DFT results

r2SCAN gives v<sub>Hf</sub><sup>0</sup> in ZnRh<sub>2</sub>Hf (P4/mmm, no. 123) (32-atom cell) a near-Fermi-level density of states (DOS, window half-width ≈ 0.4 eV) of 0.303 states/eV per atom.
r2SCAN predicts that Mo<sub>3</sub>TaSe<sub>6</sub>Te<sub>2</sub> (P-6m2, no. 187) has a near-Fermi-level density of states (DOS, window half-width ≈ 0.4 eV) of 0.263 states/eV per atom.
PBEsol gives C<sub>i</sub><sup>0</sup> in TaCaGe (P4/nmm, no. 129) (24-atom cell) a near-Fermi-level density of states (DOS, window half-width ≈ 0.4 eV) of 0.309 states/eV per atom.
LDA predicts that Cr<sub>Fe</sub> in FeNbB<sub>4</sub> (P6/mmm, no. 191) (1 in 4) has a near-Fermi-level density of states (DOS, window half-width ≈ 0.4 eV) of 0.391 states/eV per atom, a DOS spin polarization near E<sub>F</sub> of -18.37 %, a net spin magnetic moment per cell of 3.531 μ_B and a maximum site-projected spin moment of 1.555 μ_B.